DFT results

Formula & Symmetry & Case & Method & Calculated min. direct gap [eV] & lab value \\
\hline
(101) tetragonal CaCl2 surface & - & 6.9-Å-thick slab & r²SCAN+D3(BJ) & 5.831 & bulk CaCl2 (Pnnm): band gap = 10.5 eV (single crystal, XPS and quantum yield) \\
Fr2HgF2Cl2 & I4/mmm, No. 139 & - & optPBE-vdW & 3.304 & - \\
(10-10) Zn3S2Se surface & P31m, No. 157 & 17.3-Å-thick slab & DFT-HSE06 & 3.170 & - \\
(100) In3Al2Sb5 surface & I-4m2, No. 119 & 4.5-Å-thick slab & DFT-HSE06 & 1.574 & - \\
(100) Ba2HfSe4 surface & I4/mmm, No. 139 & 10.2-Å-thick slab & HISS & 2.540 & - \\
(11-20) NaInSe2 surface & R-3m, No. 166 & 7.9-Å-thick slab & LAK & 2.519 & - \\
(11-20) In4PSb3 surface & R3m, No. 160 & 6.7-Å-thick slab & DFT-r2SCAN & 0.851 & - \\
Cu2CrSe4 & I-42m, No. 121 & two-dimensional (2D) nanosheet, 1 monolayer & DFT-r2SCAN & 0.658 & - \\
(010) Cs2PbSn2Te4 surface & C2/m, No. 12 & 8.8-Å-thick slab & HSE03 & 1.324 & - \\
Li2Cu2TiS4 & I-42m & - & DFT-PBEsol & 1.847 & - \\
PbSnSTe & Cm & (010) surface, 10.7 Å film & DFT (LDA) & 0.748 & - \\
Sc2In3N5 & R3m, No. 160 & - & DFT-HSE06 & 1.781 & - \\
(100) PbSn2Te3 surface & Immm, No. 71 & 4.5-Å-thick slab & HSEsol+SOC & 1.139 & - \\
Sn4Ge4Se5Te3 & Pm & - & DFT-HSE06 & 1.027 & - \\
GaAl4PAs4 & Imm2 & (010) surface, 10.0 Å film & AM05 & 1.394 & - \\
BaCaZnAs2 & Cmc21 & (110) surface, 8.4 Å film & DFT-HSE06 & 1.728 & - \\